[AM05] tetragonal AlNbO₄ (aluminium niobate) (No. 109): bulk modulus K = 214 GPa
[PBEsol] trigonal Ga₃Al₃P₅As (No. 156): bulk modulus K = 83 GPa
[HSE06] tetragonal LaAgMg₃In₂ (No. 115): bulk modulus K = 49 GPa
[HSE06] tetragonal ZrNbZn (No. 107): bulk modulus K = 111 GPa
[PBEsol] hexagonal CuSnO₂ (No. 194): bulk modulus K = 141 GPa
[HSE06] Sr3CuAg2As3 (R32): bulk modulus K = 55 GPa
[rVV10] triclinic Al₄S₄BrClI₂ (No. 1): bulk modulus K = 17 GPa
[PET-OMAD-S (machine-learned potential)] La5PdSn2 (I4/mmm): bulk modulus K = 52 GPa
[HSE06] trigonal SrMgCu₂Zn₂ (No. 164): bulk modulus K = 50 GPa
[PET-OMat-S (machine-learned potential)] rhombohedral Ti₃Mg₂ (No. 166): bulk modulus K = 60 GPa
[PBEsol] Na3SH (Pm-3m): bulk modulus K = 31 GPa
[MACE-MPA-0 (machine-learned potential)] rhombohedral PdAgC₂ (No. 166) (remark: doubtful: it relaxed to a cell whose proportions differ from the given one's by over 8%): bulk modulus K = 95 GPa
[HSEsol] orthorhombic Ag₂PS₃ (silver hexathiohypodiphosphate) (No. 44): bulk modulus K = 63 GPa
[PBEsol] rhombohedral Cd₂Zn₃S₂Te₃ (No. 160): bulk modulus K = 52 GPa
[SevenNet-0 (machine-learned potential)] ScIn2AlN4 (Cmmm): bulk modulus K = 191 GPa
[PBEsol] tetragonal Sc₂CoAl₈ (No. 123): bulk modulus K = 100 GPa